According to GGA-PBEsol, an Ag dopant on a Ni site (site 2 of 2) in TiNi₄Al₅ (P4/mmm, tetragonal) (1 of 16 replaced) has a ΔE_sub of 1.60 eV. According to r²SCAN, the (112̄0) facet of CdAl₄Sb₄S (R3m, rhombohedral) (d_slab = 8.7 Å) has a surface formation energy of 0.58 J m-2. According to r²SCAN, a neutral C vacancy in VW₂CN₂ (P3m1, trigonal) (simulation box of 24 atoms) has an average nearest-neighbor outward relaxation at the defect site of 0.010 Å and a largest displacement of a host atom of 0.079 Å. According to r2SCAN+rVV10, the (010) facet of ordered MgGe₀.₅Si₀.₅O₃ (P2₁/c, monoclinic) (d_slab = 7.6 Å) has an EA of 3.45 eV.